single F adatom on uncoated InP(110) / transition-state theory on rev-vdW-DF2 with r2SCAN+rVV10's prefactor (remark: the same calculation in r2SCAN+rVV10 missed its lab check on barriers) / hopping rate per path in the second easiest direction at 25 °C: 0.39 s⁻¹ / hopping rate per path in the second easiest direction at 100 °C: 150 s⁻¹ / hopping rate per path in the second easiest direction at 250 °C: 140000 s⁻¹ / hopping rate per path in the second easiest direction at 400 °C: 6e+06 s⁻¹
amorphous 10:1:1 indium-gallium-zinc oxide, In atom (neighbours O at 2.05, 2.10, 2.12 and 2.16 Å; nearest metal In at 3.13 Å; 2.19 Å from the defect) at an O vacancy (charge +1; the missing O was bonded to 3 In; nearest metals In at 2.2 Å, In at 2.3 Å, In at 2.8 Å, Zn at 3.6 Å and In at 3.7 Å) / HSE06 on r2SCAN geometries (remark: a learned potential made the glass; it may ionize in a larger cell; this form is never the stable one in HSE06) / atomic s spin population ρs in the PAW sphere: 0.036 electrons / p-projected spin density integrated over the atomic PAW sphere: 0.024 electrons / d spin density integrated over the atom's PAW sphere: 0.013 electrons